{"compound": "boundary between matrix and twin for (212) twinning in C11b-phase MoSi2", "method": "DFT (PBEsol)", "remark": "not checked against measurements", "work of separation [J/m²]": 3.44}
{"compound": "Σ17 (530)[001] symmetric tilt grain boundary in C11b WSi2", "method": "RPBE", "remark": "not checked against measurements", "work of separation [J/m²]": 2.93}
{"compound": "(40-43) twin boundary of WC (WC structure)", "method": "RPBE", "remark": "not checked against measurements", "work of separation [J/m²]": 3.70}
{"compound": "(311) twin boundary of TiSi2 in its C54 structure", "system": "axis convention a < b < c (shortest to longest)", "method": "DFT (PBEsol)", "remark": "not checked against measurements", "work of separation [J/m²]": 3.11}
{"compound": "the fcc Al(111) / 14.5 O atoms per nm² / fcc Al(111) junction", "system": "listed from the bottom up, close-packed rows parallel, the two leads twinned", "method": "RPBE", "remark": "the same calculation in r2SCAN missed its lab check; an idealized interface; the parted faces rebuild", "work of separation (at the weakest cut) [J/m²]": 0.32}
{"compound": "Σ19 (331)[1-10] symmetric tilt grain boundary in rock-salt TiN", "method": "DFT (r2SCAN)", "remark": "not checked against measurements", "work of separation [J/m²]": 2.83}
{"compound": "the Σ5 (210)[001] symmetric tilt grain boundary in fcc Rh", "method": "RPBE", "remark": "not checked against measurements", "work of separation [J/m²]": 3.26}
{"compound": "symmetric Σ57 (445) tilt boundary about [1-10] in bcc-Mo", "method": "RPBE", "remark": "not checked against measurements", "work of separation [J/m²]": 3.80}
{"compound": "bcc-W(110)/O/bcc-W(110) with an interfacial O areal density of 28.2 nm⁻²", "system": "bottom-up layer sequence, 0° between close-packed rows", "method": "RPBE", "remark": "the same calculation in r2SCAN missed its lab check; an idealized interface; a small or negative work is unsure; a lower structure may exist", "work of separation (at the weakest cut) [J/m²]": -0.12}
{"compound": "7 Cl/nm² at the interface of two hcp Ru(0001) crystals", "system": "bottom-up layer sequence, 0° between close-packed rows", "method": "DFT (r2SCAN)", "remark": "this method missed its lab check; an idealized interface", "work of separation (at the weakest cut) [J/m²]": 1.44}
{"compound": "Σ9 (110)/(-7-78)[1-10] asymmetric tilt grain boundary in bcc Ta", "method": "RPBE", "remark": "not checked against measurements; may depend on the cell's size", "work of separation [J/m²]": 3.53}
{"compound": "the Σ13 (31-40) twin boundary in WC-type TaN", "method": "RPBE", "remark": "not checked against measurements; a lower structure may exist", "work of separation [J/m²]": 3.67}